Q: What does transition-state theory on optB88-vdW//r²SCAN+rVV10 (no better than guessing on published processes) give for the initial uptake of tricarbonyl(trimethylenemethane)ruthenium after the inhibitor benzotriazole (100 Pa; a layer with a one-molecule gap in each cell wherever it stays) on clean Ru(0001) vs. amorphous SiO$_{2}$ with 4.1 OH/nm² (10 Pa precursor partial pressure) (remark: r2SCAN+rVV10 missed its lab check on sticking probabilities; first steps on ideal surfaces, not a film's selectivity; one patch of a glass that a learned potential made; the limits are for a further step that takes 1 s or no time; the reference surface relaxed to a lower form; the slab has a lower form; this approach missed its lab check on selectivity; uptake on Ru(0001) may be too high; uptake on SiO2 may be too low)?
A: The lower limit of log_10[R$_{uptake}$(Ru(0001))/R$_{uptake}$(SiO$_{2}$)] at 350 °C is 9.8 and the upper estimate of log10 of the uptake rate on Ru(0001) relative to SiO$_{2}$ at 350 °C is 11.3.